First-principles data

| Formula | System | Theory | Remark | Result |
|---|---|---|---|---|
| wurtzite AlN(0001) capacitor with shorted TiC(110) electrodes | film: 8 cation layers, single domain, electrodes: rock-salt TiC strained to film | LDA on r2SCAN+rVV10 geometries | the same calculation in r2SCAN+rVV10 missed its lab check; an electrode reconstructed; an interface reacted; includes any change in the interface's bonding | electron barrier change ΔΦ$_n$ upon polarization switching (away from the electrode minus toward it) 0.41 eV |
| a shorted capacitor of wurtzite Zn0.67Mg0.33O (0001) between W(110) electrodes | 8 cation planes thick, ordered alloy with zigzag chains of the rarer cation, bcc W strained to fit the film, single domain | r2SCAN+rVV10 | this method missed its lab check; the electrode is strained by up to 5.7%; an interface reacted; carriers spilled into the film in r2SCAN+rVV10, so barriers and fields reflect a pinned band edge, not the interface; includes any change in the interface's bonding | electron barrier change ΔΦ$_n$ upon polarization switching (away from the electrode minus toward it) -0.70 eV; λ$_{eff}$ of the electrode/film interface -0.036 Å |
| ferroelectric Pca2_1 Hf$_{0.5}$Zr$_{0.5}$O$_2$(001) film sandwiched between Ti-terminated TiN(111) electrodes under short-circuit conditions | 8 cation planes thick, ordered alloy, rock-salt TiN strained to fit the film, abrupt single-domain model, polarization counted from cubic fluorite, with Nb in place of the metal of the electrode's first plane at its top interface, at the top electrode | RPBE on r2SCAN+rVV10 geometries | the same calculation in r2SCAN+rVV10 missed its lab check; includes any change in the interface's bonding | electron barrier change ΔΦ$_n$ upon polarization switching (away from the electrode minus toward it) -0.79 eV |
| ferroelectric Pca2_1 ZrO$_2$(001) film sandwiched between Mo-terminated MoN(0001) electrodes under short-circuit conditions | monodomain ferroelectric 8 cation layers thick, NiAs-phase MoN strained to be commensurate with it, sharp interfaces, zero of polarization at cubic fluorite | RPBE on r2SCAN+rVV10 geometries | the same calculation in r2SCAN+rVV10 missed its lab check; the electrode is strained by up to 7.6%; includes any change in the interface's bonding | electron barrier change ΔΦ$_n$ upon polarization switching (away from the electrode minus toward it) -0.89 eV |
| wurtzite-phase AlN (0001) layer between two grounded Ru (0001) contacts | 8 cation planes thick, hcp Ru strained to fit the film, abrupt single-domain model, with 1/3 N added for each outermost cation at its top interface, at the bottom electrode | PBEsol on r2SCAN+rVV10 geometries | the same calculation in r2SCAN+rVV10 missed its lab check; includes any change in the interface's bonding | electron barrier change ΔΦ$_n$ upon polarization switching (away from the electrode minus toward it) -0.13 eV |
| short-circuited LaNiO$_3$(001)/ZrO$_2$(001)/LaNiO$_3$(001) capacitor with a polar Pca2_1 film and LaO-terminated electrodes | t = 8 cation planes, cubic perovskite LaNiO$_3$ electrode adopting the film lattice, abrupt interfaces, monodomain, P counted from cubic fluorite | PBEsol on r2SCAN+rVV10 geometries | the same calculation in r2SCAN+rVV10 missed its lab check; the electrode is strained by up to 5.7%; an electrode reconstructed; includes any change in the interface's bonding | electron barrier change ΔΦ$_n$ upon polarization switching (away from the electrode minus toward it) 0.34 eV |
| a shorted capacitor of wurtzite GaN (0001) between V-ended VN(111) electrodes | 8 cation planes thick, rock-salt VN strained to fit the film, single domain | RPBE on r2SCAN+rVV10 geometries | the same calculation in r2SCAN+rVV10 missed its lab check; an interface reacted; carriers spilled into the film in r2SCAN+rVV10, so barriers and fields reflect a pinned band edge, not the interface; includes any change in the interface's bonding | electron barrier change ΔΦ$_n$ upon polarization switching (away from the electrode minus toward it) -2.05 eV |
| short-circuited W(110)/Hf$_{0.5}$Zr$_{0.5}$O$_2$(001)/W(110) capacitor with a polar Pca2_1 film | 8 cation planes thick, ordered alloy, bcc W strained to fit the film, abrupt single-domain model, polarization counted from cubic fluorite, with Pt in place of the metal of the electrode's first plane at its top interface, at the top electrode | PBEsol with a finer k-mesh on r2SCAN+rVV10 geometries | the same calculation in r2SCAN+rVV10 missed its lab check; an electrode reconstructed; includes any change in the interface's bonding | electron barrier change ΔΦ$_n$ upon polarization switching (away from the electrode minus toward it) -0.82 eV |
| MFM capacitor of wurtzite-structure Al$_{0.67}$Sc$_{0.33}$N (0001) on W(110) and under Al(111), with the electrodes shorted | 8 cation planes thick, ordered alloy with zigzag chains of the rarer cation, bcc W and fcc Al strained to fit the film, abrupt single-domain model, at the top electrode | RPBE on r2SCAN+rVV10 geometries | the same calculation in r2SCAN+rVV10 missed its lab check; an electrode reconstructed; includes any change in the interface's bonding | electron barrier change ΔΦ$_n$ upon polarization switching (away from the electrode minus toward it) -0.09 eV |
| short-circuited metal-insulator-metal stack (metal: Pt(111), insulator: wurtzite Al$_{0.67}$Sc$_{0.33}$N(0001)) | 8 cation planes thick, ordered alloy with zigzag chains of the rarer cation, fcc Pt strained to fit the film, abrupt single-domain model, with Nb in place of the metal of the electrode's first plane at its top interface, at the bottom electrode | PBEsol with a finer k-mesh on r2SCAN+rVV10 geometries | the same calculation in r2SCAN+rVV10 missed its lab check; an electrode reconstructed; includes any change in the interface's bonding | electron barrier change ΔΦ$_n$ upon polarization switching (away from the electrode minus toward it) -0.42 eV |
| ferroelectric Pca2_1 Hf$_{0.5}$Zr$_{0.5}$O$_2$(001) film sandwiched between O-terminated RuO$_2$(100) electrodes under short-circuit conditions | 8 cation planes thick, ordered alloy, rutile RuO2 strained to fit the film, abrupt single-domain model, polarization counted from cubic fluorite, with 1/2 H added for each outermost cation at its top interface, at the top electrode | TASK on r2SCAN+rVV10 geometries | the same calculation in r2SCAN+rVV10 missed its lab check; an electrode reconstructed; sensitive to spin; includes any change in the interface's bonding | electron barrier change ΔΦ$_n$ upon polarization switching (away from the electrode minus toward it) 0.98 eV |
| a shorted capacitor of wurtzite Al0.67Sc0.33N (0001) between Ti-ended TiN(111) electrodes | 8 cation planes thick, ordered alloy with zigzag chains of the rarer cation, rock-salt TiN strained to fit the film, single domain, with Y in place of all the outermost cations at its top interface, at the bottom electrode | LDA on r2SCAN+rVV10 geometries | the same calculation in r2SCAN+rVV10 missed its lab check; the electrode is strained by up to 5.6%; an interface reacted; carriers spilled into the film in r2SCAN+rVV10, so barriers and fields reflect a pinned band edge, not the interface; includes any change in the interface's bonding | electron barrier change ΔΦ$_n$ upon polarization switching (away from the electrode minus toward it) -1.04 eV |
| short-circuited V(110)/HfO$_2$(001)/V(110) capacitor with a polar Pca2_1 film | 8 cation layers thick, bcc V strained to match the film, single domain with abrupt interfaces, polarization relative to cubic fluorite | r2SCAN+rVV10 | this method missed its lab check; includes any change in the interface's bonding | electron barrier change ΔΦ$_n$ upon polarization switching (away from the electrode minus toward it) 0.31 eV; λ$_{eff}$ of the electrode/film interface 0.027 Å |
| wurtzite Al$_{0.75}$Y$_{0.25}$N(0001) film sandwiched between Ta-terminated TaC(111) electrodes under short-circuit conditions | t$_{FE}$ = 8 cation layers, ordered alloy (minority-cation zigzag chains), B1-TaC strained to match the FE, single domain, abrupt electrode/FE interfaces | TASK on r2SCAN+rVV10 geometries | the same calculation in r2SCAN+rVV10 missed its lab check; the electrode is strained by up to 6.2%; includes any change in the interface's bonding | electron barrier change ΔΦ$_n$ upon polarization switching (away from the electrode minus toward it) -0.30 eV |
| polar orthorhombic ZrO$_2$(111) thin film (space group Pca2_1) with vanadium (111) top and bottom electrodes shorted together | 6 cation layers thick, bcc V strained to match the film, single domain with abrupt interfaces, polarization relative to cubic fluorite | PBEsol with a finer k-mesh on r2SCAN+rVV10 geometries | the same calculation in r2SCAN+rVV10 missed its lab check; an electrode reconstructed; includes any change in the interface's bonding | electron barrier change ΔΦ$_n$ upon polarization switching (away from the electrode minus toward it) -0.14 eV |
| polar orthorhombic Hf$_{0.5}$Zr$_{0.5}$O$_2$(111) thin film (space group Pca2_1) with iridium (111) top and bottom electrodes shorted together | 6 cation planes thick, ordered alloy, fcc Ir strained to fit the film, abrupt single-domain model, polarization counted from cubic fluorite, with 1 O added for each outermost cation at its top interface, at the top electrode | PBEsol on r2SCAN+rVV10 geometries | the same calculation in r2SCAN+rVV10 missed its lab check; includes any change in the interface's bonding | electron barrier change ΔΦ$_n$ upon polarization switching (away from the electrode minus toward it) 0.09 eV |
| short-circuited LaNiO$_3$(001)/HfO$_2$(001)/LaNiO$_3$(001) capacitor with a polar Pca2_1 film and NiO$_2$-terminated electrodes | t = 8 cation planes, cubic perovskite LaNiO$_3$ electrode adopting the film lattice, abrupt interfaces, monodomain, P counted from cubic fluorite | r2SCAN+rVV10 | this method missed its lab check; the electrode is strained by up to 6.6%; an electrode reconstructed; sensitive to spin; a band edge is near the Fermi level in r2SCAN+rVV10, so carriers may spill into the film; includes any change in the interface's bonding | electron barrier change ΔΦ$_n$ upon polarization switching (away from the electrode minus toward it) 0.18 eV; λ$_{eff}$ of the electrode/film interface 0.015 Å |
| polar orthorhombic Hf$_{0.5}$Zr$_{0.5}$O$_2$(111) thin film (space group Pca2_1) with platinum (111) top and bottom electrodes shorted together | 6 cation planes thick, ordered alloy, fcc Pt strained to fit the film, abrupt single-domain model, polarization counted from cubic fluorite, with W in place of all the outermost cations and 1 O added for each outermost cation at its top interface, at the top electrode | spin-polarized r2SCAN+rVV10 on geometries relaxed without spin | the same calculation in r2SCAN+rVV10 missed its lab check; an electrode reconstructed; sensitive to spin; includes any change in the interface's bonding | electron barrier change ΔΦ$_n$ upon polarization switching (away from the electrode minus toward it) 0.51 eV |
| RuAl(110)/Pca2_1-Hf$_{0.5}$Zr$_{0.5}$O$_2$(001)/RuAl(110) heterostructure under short-circuit boundary conditions | 8 cation layers thick, ordered alloy, CsCl-type RuAl strained to match the film, abrupt interfaces, single domain, polarization relative to cubic fluorite | LDA on r2SCAN+rVV10 geometries | the same calculation in r2SCAN+rVV10 missed its lab check; includes any change in the interface's bonding | electron barrier change ΔΦ$_n$ upon polarization switching (away from the electrode minus toward it) -0.05 eV |
| short-circuited W(110)/ZrO$_2$(001)/W(110) capacitor with a polar Pca2_1 film | 8 cation planes thick, bcc W strained to fit the film, abrupt single-domain model, polarization counted from cubic fluorite, with 1/2 F added for each outermost cation at its top interface, at the top electrode | LDA on r2SCAN+rVV10 geometries | the same calculation in r2SCAN+rVV10 missed its lab check; includes any change in the interface's bonding | electron barrier change ΔΦ$_n$ upon polarization switching (away from the electrode minus toward it) -0.42 eV |
| ferroelectric Pca2_1 HfO$_2$(001) film sandwiched between Ta-terminated TaN(111) electrodes under short-circuit conditions | t$_{FE}$ = 8 cation layers, B1-TaN strained to the FE lattice, abrupt monodomain model, P vs. cubic fluorite | TASK on r2SCAN+rVV10 geometries | the same calculation in r2SCAN+rVV10 missed its lab check; an electrode reconstructed; includes any change in the interface's bonding | electron barrier change ΔΦ$_n$ upon polarization switching (away from the electrode minus toward it) -0.92 eV |
| a shorted capacitor of wurtzite Ga0.67Sc0.33N (0001) between Rh(111) electrodes | 8 cation planes thick, ordered alloy with zigzag chains of the rarer cation, fcc Rh strained to fit the film, abrupt single-domain model | PBEsol on r2SCAN+rVV10 geometries | the same calculation in r2SCAN+rVV10 missed its lab check; includes any change in the interface's bonding | electron barrier change ΔΦ$_n$ upon polarization switching (away from the electrode minus toward it) -0.29 eV |
| a shorted capacitor of polar (Pca21) HfO2 (001) between W-ended WN(0001) electrodes | 8 cation planes thick, NiAs-type WN strained to fit the film, abrupt single-domain model, polarization counted from cubic fluorite | TASK on r2SCAN+rVV10 geometries | the same calculation in r2SCAN+rVV10 missed its lab check; the electrode is strained by up to 6.7%; includes any change in the interface's bonding | electron barrier change ΔΦ$_n$ upon polarization switching (away from the electrode minus toward it) -0.56 eV |
| a shorted capacitor of polar (Pca21) HfO2 (001) between W(110) electrodes | 8 cation planes thick, bcc W strained to fit the film, abrupt single-domain model, polarization counted from cubic fluorite, with 1 O removed for each outermost cation at its top interface, at the top electrode | r2SCAN+rVV10 | this method missed its lab check; includes any change in the interface's bonding | electron barrier change ΔΦ$_n$ upon polarization switching (away from the electrode minus toward it) 1.03 eV; λ$_{eff}$ of the electrode/film interface 0.087 Å |
| t-PbZr$_{0.5}$Ti$_{0.5}$O$_3$(001) (space group P4mm) between Rh-terminated RhAl(001) electrodes in short circuit | 16 cation planes thick, ending in (Zr,Ti)O2 below and PbO above, ordered alloy, CsCl-type RhAl strained to fit the film, abrupt single-domain model, at the bottom electrode | PBEsol on r2SCAN+rVV10 geometries | the same calculation in r2SCAN+rVV10 missed its lab check; the electrode is strained by up to 5.2%; a band edge is near the Fermi level in r2SCAN+rVV10, so carriers may spill into the film; includes any change in the interface's bonding | electron barrier change ΔΦ$_n$ upon polarization switching (away from the electrode minus toward it) 1.40 eV |
| a shorted capacitor of wurtzite Zn0.67Mg0.33O (0001) between Zr(0001) electrodes | 8 cation planes thick, ordered alloy with zigzag chains of the rarer cation, hcp Zr strained to fit the film, single domain | PBEsol with a finer k-mesh on r2SCAN+rVV10 geometries | the same calculation in r2SCAN+rVV10 missed its lab check; an interface reacted; carriers spilled into the film in r2SCAN+rVV10, so barriers and fields reflect a pinned band edge, not the interface; includes any change in the interface's bonding | electron barrier change ΔΦ$_n$ upon polarization switching (away from the electrode minus toward it) -0.72 eV |
| polar orthorhombic HfO$_2$(111) thin film (space group Pca2_1) with palladium (111) top and bottom electrodes shorted together | thickness 6 cation planes, fcc-Pd strained in plane to the ferroelectric, atomically sharp interfaces, monodomain, polarization with respect to the cubic fluorite phase | PBEsol with a finer k-mesh on r2SCAN+rVV10 geometries | the same calculation in r2SCAN+rVV10 missed its lab check; includes any change in the interface's bonding | electron barrier change ΔΦ$_n$ upon polarization switching (away from the electrode minus toward it) 0.15 eV |
| short-circuited metal-insulator-metal stack of hexagonal wurtzite GaN(0001) with MoO$_2$-terminated SrMoO$_3$(001) on both sides | single-domain ferroelectric 8 cation planes thick, misfit taken up by straining cubic perovskite SrMoO$_3$, abrupt interfaces | PBEsol on r2SCAN+rVV10 geometries | the same calculation in r2SCAN+rVV10 missed its lab check; a band edge is near the Fermi level in r2SCAN+rVV10, so carriers may spill into the film; includes any change in the interface's bonding | electron barrier change ΔΦ$_n$ upon polarization switching (away from the electrode minus toward it) 1.08 eV |
| Ir(001)/P4mm-PbZr$_{0.5}$Ti$_{0.5}$O$_3$(001)/Ir(001) junction in short circuit | film of 17 cation planes with (Zr,Ti)O$_2$ termination, ordered alloy, fcc Ir strained to match the film, sharp interfaces with a single domain | LDA on r2SCAN+rVV10 geometries | the same calculation in r2SCAN+rVV10 missed its lab check; carriers spilled into the film in r2SCAN+rVV10, so barriers and fields reflect a pinned band edge, not the interface; includes any change in the interface's bonding | electron barrier change ΔΦ$_n$ upon polarization switching (away from the electrode minus toward it) 1.05 eV |
| shorted capacitor of wurtzite Al0.67Sc0.33N (0001) on Pt(111) and under W-ended WN(0001) | 8 cation planes thick, ordered alloy with zigzag chains of the rarer cation, fcc Pt and NiAs-type WN strained to fit the film, abrupt single-domain model, at the top electrode | RPBE on r2SCAN+rVV10 geometries | the same calculation in r2SCAN+rVV10 missed its lab check; includes any change in the interface's bonding | electron barrier change ΔΦ$_n$ upon polarization switching (away from the electrode minus toward it) -0.69 eV |
| a shorted capacitor of wurtzite Al0.86B0.14N (0001) between Ta(111) electrodes | 8 cation planes thick, ordered alloy with zigzag chains of the rarer cation, bcc Ta strained to fit the film, single domain | TASK on r2SCAN+rVV10 geometries | the same calculation in r2SCAN+rVV10 missed its lab check; an electrode reconstructed; an interface reacted; includes any change in the interface's bonding | electron barrier change ΔΦ$_n$ upon polarization switching (away from the electrode minus toward it) 0.37 eV |
| short-circuited Mo(110)/Hf$_{0.5}$Zr$_{0.5}$O$_2$(001)/Mo(110) capacitor with a polar Pca2_1 film | 8 cation planes thick, ordered alloy, bcc Mo strained to fit the film, abrupt single-domain model, polarization counted from cubic fluorite, with 1 O added for each outermost cation at its top interface, at the bottom electrode | LDA on r2SCAN+rVV10 geometries | the same calculation in r2SCAN+rVV10 missed its lab check; includes any change in the interface's bonding | electron barrier change ΔΦ$_n$ upon polarization switching (away from the electrode minus toward it) 0.09 eV |